DFT results

r2SCAN meta-GGA gives a neutral Ti-on-Pd antisite defect (TiPd) in Ti2PdCu2 (#129) (40-atom cell, μ_i = μ_i(pure element)) a formation energy of 2.05 eV.

DFT (PBEsol) gives a neutral Ta vacancy (VTa) in Ti2TaGe2 (#127) (30-atom cell, μ_i = μ_i(pure element)) a formation energy of 2.95 eV.

r2SCAN+D3(BJ)-ATM gives a neutral K vacancy (site 1 of 2) in K2CaSnO4 (P2/m) (32-atom cell, from the pure elements) a formation energy of 3.48 eV.

HSE06 hybrid DFT gives a neutral O vacancy (VO) (next to 3 Ga and 1 Mg) in ordered Mg0.5Zn0.5Ga2O4 (#160) (28-atom cell, μ_i = μ_i(pure element)) a formation energy of 4.97 eV.

HSE06 hybrid DFT gives a neutral Ge-on-Sn antisite (4-fold site) in La2Ir4Sn3Ge (P-4m2) (30-atom cell, from the pure elements) (remark: doubtful: it includes the strain energy of another functional's geometry) a formation energy of -0.53 eV.

DFT (PBEsol) gives a neutral Nb-on-Ti antisite defect (NbTi) in Ti4Nb4Rh (#139) (27-atom cell, μ_i = μ_i(pure element)) a formation energy of 0.05 eV.

DFT (PBEsol) predicts that a neutral Ga vacancy (VGa) in LaScGa2 (#225) (32-atom cell, μ_i = μ_i(pure element)) (remark: doubtful) has a formation energy of 1.58 eV.

r2SCAN+D3(BJ) predicts that neutral C at an interstitial site (C_i) in Ca2RhPt3Ga4 (#115) (30-atom cell, μ_i = μ_i(pure element)) has a formation energy of 3.03 eV.

SevenNet-0 (machine-learned potential) predicts that a neutral Co vacancy (VCo) (site 2 of 7) in Co7Ni2AgCu2 (#8) (36-atom cell, μ_i = μ_i(pure element)) has a formation energy of 0.90 eV.

DFT (PBEsol) predicts that a neutral Ga vacancy (site 2 of 5) in Ga5Al3P5As3 (P1) (32-atom cell, from the pure elements) has a formation energy of 2.53 eV.

r2SCAN meta-GGA predicts that a neutral Rb vacancy in CsRbHgTe (F-43m) (32-atom cell, from the pure elements) has a formation energy of 2.56 eV.

DFT (PBEsol) gives a neutral S vacancy (VS) (site 1 of 4) in Zn7S4Se3 (#8) (28-atom cell, μ_i = μ_i(pure element)) a formation energy of 3.67 eV.